Calculations on amorphous Ta59Al18Zr18Ba5 oxide with r2SCAN+rVV10 (remark: a learned potential made the glass) yield a Cahill minimum lattice thermal conductivity at 300 K of 0.84 W/m·K, a Cahill–Pohl κ_min in the high-temperature limit of 0.91 W/m·K, a longitudinal sound velocity of 4.44 km s⁻¹ and a v_T of 2.41 km s⁻¹. Calculations on non-crystalline titanium bismuth oxide (Bi/(Ti+Bi) = 0.2) with r2SCAN+rVV10 (remark: a learned potential made the glass) yield a Cahill minimum lattice thermal conductivity at 300 K of 1.0 W/m·K, a Cahill–Pohl κ_min in the high-temperature limit of 1.2 W/m·K, a longitudinal sound velocity of 5.34 km s⁻¹ and a v_T of 2.85 km s⁻¹. Calculations on amorphous Al41Mg27Hf18Si14 oxide with r2SCAN+rVV10 (remark: a learned potential made the glass) yield a Cahill minimum lattice thermal conductivity at 300 K of 1.2 W/m·K, a Cahill–Pohl κ_min in the high-temperature limit of 1.4 W/m·K, a longitudinal sound velocity of 6.11 km s⁻¹ and a v_T of 3.26 km s⁻¹. Calculations on amorphous Zn57Sn43 oxide with r2SCAN+rVV10 (remark: a learned potential made the glass) yield a Cahill minimum lattice thermal conductivity at 300 K of 0.98 W/m·K, a Cahill–Pohl κ_min in the high-temperature limit of 1.1 W/m·K, a longitudinal sound velocity of 5.26 km s⁻¹ and a v_T of 2.64 km s⁻¹. Calculations on non-crystalline Sn–Sb–Te (10 at.% Sn, 14 at.% Sb and 76 at.% Te) with r2SCAN+rVV10 (remark: a learned potential made the glass; its conductivities tend to be high) yield a Cahill minimum lattice thermal conductivity at 300 K of 0.24 W/m·K, a Cahill–Pohl κ_min in the high-temperature limit of 0.24 W/m·K, a longitudinal sound velocity of 2.25 km s⁻¹ and a v_T of 1.19 km s⁻¹. Calculations on amorphous Ta58Y37Hf5 oxide with r2SCAN+rVV10 (remark: a learned potential made the glass) yield a Cahill minimum lattice thermal conductivity at 300 K of 0.81 W/m·K, a Cahill–Pohl κ_min in the high-temperature limit of 0.88 W/m·K, a longitudinal sound velocity of 4.42 km s⁻¹ and a v_T of 2.27 km s⁻¹. Calculations on non-crystalline aluminum lanthanum oxide (Al0.89La0.11O1.5) with r2SCAN+rVV10 (remark: a learned potential made the glass) yield a Cahill minimum lattice thermal conductivity at 300 K of 1.3 W/m·K, a Cahill–Pohl κ_min in the high-temperature limit of 1.6 W/m·K, a longitudinal sound velocity of 7.12 km s⁻¹ and a v_T of 3.87 km s⁻¹. With r2SCAN+rVV10, we obtain for amorphous Zr89Ti11 oxide (remark: a learned potential made the glass) a Cahill minimum lattice thermal conductivity at 300 K of 1.1 W/m·K, a Cahill–Pohl κ_min in the high-temperature limit of 1.3 W/m·K, a longitudinal sound velocity of 6.07 km s⁻¹ and a v_T of 3.14 km s⁻¹. Calculations on non-crystalline tin silicon aluminum oxide (Si/(Sn+Si+Al) = 0.12, Al/(Sn+Si+Al) = 0.08) with r2SCAN+rVV10 (remark: a learned potential made the glass) yield a Cahill minimum lattice thermal conductivity at 300 K of 1.0 W/m·K, a Cahill–Pohl κ_min in the high-temperature limit of 1.1 W/m·K, a longitudinal sound velocity of 5.33 km s⁻¹ and a v_T of 2.82 km s⁻¹. Calculations on non-crystalline Si:H (12 at.% H, density 2.099 g/cm³) with r2SCAN+rVV10 (remark: a learned potential made the glass) yield a Cahill minimum lattice thermal conductivity at 300 K of 1.0 W/m·K, a Cahill–Pohl κ_min in the high-temperature limit of 1.2 W/m·K, a longitudinal sound velocity of 7.22 km s⁻¹ and a v_T of 4.27 km s⁻¹. Calculations on non-crystalline HfO (atomic ratio Hf:O = 33.3:66.7) with r2SCAN+rVV10 (remark: a learned potential made the glass) yield a Cahill minimum lattice thermal conductivity at 300 K of 0.91 W/m·K, a Cahill–Pohl κ_min in the high-temperature limit of 1.0 W/m·K, a longitudinal sound velocity of 4.78 km s⁻¹ and a v_T of 2.41 km s⁻¹. With r2SCAN+rVV10, we obtain for amorphous Si10As5Te50S35 (remark: a learned potential made the glass; the alloy has partly unmixed; its conductivities tend to be high) a Cahill minimum lattice thermal conductivity at 300 K of 0.25 W/m·K, a Cahill–Pohl κ_min in the high-temperature limit of 0.25 W/m·K, a longitudinal sound velocity of 2.20 km s⁻¹ and a v_T of 1.17 km s⁻¹. Calculations on non-crystalline Sn-In-Ga-O (cation ratio Sn:In:Ga = 48:30:22) with r2SCAN+rVV10 (remark: a learned potential made the glass) yield a Cahill minimum lattice thermal conductivity at 300 K of 0.93 W/m·K, a Cahill–Pohl κ_min in the high-temperature limit of 1.0 W/m·K, a longitudinal sound velocity of 5.05 km s⁻¹ and a v_T of 2.57 km s⁻¹. With r2SCAN+rVV10, we obtain for amorphous Zr38Nb33Hf29 oxide (remark: a learned potential made the glass) a Cahill minimum lattice thermal conductivity at 300 K of 0.95 W/m·K, a Cahill–Pohl κ_min in the high-temperature limit of 1.1 W/m·K, a longitudinal sound velocity of 5.07 km s⁻¹ and a v_T of 2.71 km s⁻¹. Calculations on amorphous Zn54Ge26W20 oxide with r2SCAN+rVV10 (remark: a learned potential made the glass) yield a Cahill minimum lattice thermal conductivity at 300 K of 0.74 W/m·K, a Cahill–Pohl κ_min in the high-temperature limit of 0.79 W/m·K, a longitudinal sound velocity of 3.87 km s⁻¹ and a v_T of 2.04 km s⁻¹. With r2SCAN+rVV10, we obtain for non-crystalline ZnSnAlInOx (Zn:Sn:Al:In = 40:23:21:16) (remark: a learned potential made the glass) a Cahill minimum lattice thermal conductivity at 300 K of 1.0 W/m·K, a Cahill–Pohl κ_min in the high-temperature limit of 1.2 W/m·K, a longitudinal sound velocity of 5.40 km s⁻¹ and a v_T of 2.80 km s⁻¹. Calculations on non-crystalline zirconium silicon oxide (Zr0.74Si0.26O2) with r2SCAN+rVV10 (remark: a learned potential made the glass) yield a Cahill minimum lattice thermal conductivity at 300 K of 1.0 W/m·K, a Cahill–Pohl κ_min in the high-temperature limit of 1.2 W/m·K, a longitudinal sound velocity of 5.57 km s⁻¹ and a v_T of 2.96 km s⁻¹. With r2SCAN+rVV10, we obtain for non-crystalline Ge–Sb–Te (24 at.% Ge, 8 at.% Sb and 68 at.% Te) (remark: a learned potential made the glass; its conductivities tend to be high) a Cahill minimum lattice thermal conductivity at 300 K of 0.24 W/m·K, a Cahill–Pohl κ_min in the high-temperature limit of 0.24 W/m·K, a longitudinal sound velocity of 2.22 km s⁻¹ and a v_T of 1.20 km s⁻¹. Calculations on non-crystalline HfAlTaOx (Hf:Al:Ta = 58:25:17) with r2SCAN+rVV10 (remark: a learned potential made the glass) yield a Cahill minimum lattice thermal conductivity at 300 K of 0.96 W/m·K, a Cahill–Pohl κ_min in the high-temperature limit of 1.1 W/m·K, a longitudinal sound velocity of 4.85 km s⁻¹ and a v_T of 2.63 km s⁻¹. Calculations on non-crystalline TaAlYOx (Ta:Al:Y = 71:17:12) with r2SCAN+rVV10 (remark: a learned potential made the glass) yield a Cahill minimum lattice thermal conductivity at 300 K of 0.78 W/m·K, a Cahill–Pohl κ_min in the high-temperature limit of 0.84 W/m·K, a longitudinal sound velocity of 4.16 km s⁻¹ and a v_T of 2.26 km s⁻¹. With r2SCAN+rVV10, we obtain for non-crystalline HfSiYLaOx (Hf:Si:Y:La = 51:24:19:6) (remark: a learned potential made the glass) a Cahill minimum lattice thermal conductivity at 300 K of 0.91 W/m·K, a Cahill–Pohl κ_min in the high-temperature limit of 1.0 W/m·K, a longitudinal sound velocity of 4.86 km s⁻¹ and a v_T of 2.56 km s⁻¹. With r2SCAN+rVV10, we obtain for amorphous Al54Si46 oxynitride with 49% N (remark: a learned potential made the glass) a Cahill minimum lattice thermal conductivity at 300 K of 1.4 W/m·K, a Cahill–Pohl κ_min in the high-temperature limit of 2.0 W/m·K, a longitudinal sound velocity of 8.35 km s⁻¹ and a v_T of 4.81 km s⁻¹. With r2SCAN+rVV10, we obtain for non-crystalline As–Sb–Se (17 at.% As, 13 at.% Sb and 70 at.% Se) (remark: a learned potential made the glass; its conductivities tend to be high) a Cahill minimum lattice thermal conductivity at 300 K of 0.26 W/m·K, a Cahill–Pohl κ_min in the high-temperature limit of 0.27 W/m·K, a longitudinal sound velocity of 2.21 km s⁻¹ and a v_T of 1.20 km s⁻¹. Calculations on non-crystalline SiAlHfOx (Si:Al:Hf = 38:33:29) with r2SCAN+rVV10 (remark: a learned potential made the glass) yield a Cahill minimum lattice thermal conductivity at 300 K of 1.0 W/m·K, a Cahill–Pohl κ_min in the high-temperature limit of 1.2 W/m·K, a longitudinal sound velocity of 5.44 km s⁻¹ and a v_T of 3.04 km s⁻¹. With r2SCAN+rVV10, we obtain for amorphous C40H38Si22 at 1.772 g/cm³ (remark: a learned potential made the glass) a Cahill minimum lattice thermal conductivity at 300 K of 1.5 W/m·K, a Cahill–Pohl κ_min in the high-temperature limit of 1.9 W/m·K, a longitudinal sound velocity of 7.51 km s⁻¹ and a v_T of 4.61 km s⁻¹. Calculations on amorphous Ge35Sb25S40 with r2SCAN+rVV10 (remark: a learned potential made the glass; its conductivities tend to be high) yield a Cahill minimum lattice thermal conductivity at 300 K of 0.39 W/m·K, a Cahill–Pohl κ_min in the high-temperature limit of 0.40 W/m·K, a longitudinal sound velocity of 3.01 km s⁻¹ and a v_T of 1.71 km s⁻¹. Calculations on non-crystalline Si:H (42 at.% H, density 1.839 g/cm³) with r2SCAN+rVV10 (remark: a learned potential made the glass) yield a Cahill minimum lattice thermal conductivity at 300 K of 0.99 W/m·K, a Cahill–Pohl κ_min in the high-temperature limit of 1.1 W/m·K, a longitudinal sound velocity of 5.82 km s⁻¹ and a v_T of 3.34 km s⁻¹. With r2SCAN+rVV10, we obtain for non-crystalline Ge–Te–S (19 at.% Ge, 47 at.% Te and 34 at.% S) (remark: a learned potential made the glass; its conductivities tend to be high) a Cahill minimum lattice thermal conductivity at 300 K of 0.26 W/m·K, a Cahill–Pohl κ_min in the high-temperature limit of 0.27 W/m·K, a longitudinal sound velocity of 2.29 km s⁻¹ and a v_T of 1.27 km s⁻¹. Calculations on non-crystalline HfLaYTiOx (Hf:La:Y:Ti = 35:25:25:15) with r2SCAN+rVV10 (remark: a learned potential made the glass) yield a Cahill minimum lattice thermal conductivity at 300 K of 0.89 W/m·K, a Cahill–Pohl κ_min in the high-temperature limit of 0.98 W/m·K, a longitudinal sound velocity of 4.96 km s⁻¹ and a v_T of 2.58 km s⁻¹. With r2SCAN+rVV10, we obtain for non-crystalline Ge–Te (32 at.% Ge and 68 at.% Te) (remark: a learned potential made the glass; its conductivities tend to be high) a Cahill minimum lattice thermal conductivity at 300 K of 0.25 W/m·K, a Cahill–Pohl κ_min in the high-temperature limit of 0.26 W/m·K, a longitudinal sound velocity of 2.29 km s⁻¹ and a v_T of 1.25 km s⁻¹. With r2SCAN+rVV10, we obtain for amorphous Zr86Ba14 oxide (remark: a learned potential made the glass) a Cahill minimum lattice thermal conductivity at 300 K of 0.94 W/m·K, a Cahill–Pohl κ_min in the high-temperature limit of 1.1 W/m·K, a longitudinal sound velocity of 5.47 km s⁻¹ and a v_T of 2.79 km s⁻¹. Calculations on non-crystalline titanium tantalum oxide (Ta/(Ti+Ta) = 0.12) with r2SCAN+rVV10 (remark: a learned potential made the glass) yield a Cahill minimum lattice thermal conductivity at 300 K of 1.1 W/m·K, a Cahill–Pohl κ_min in the high-temperature limit of 1.3 W/m·K, a longitudinal sound velocity of 5.91 km s⁻¹ and a v_T of 3.16 km s⁻¹.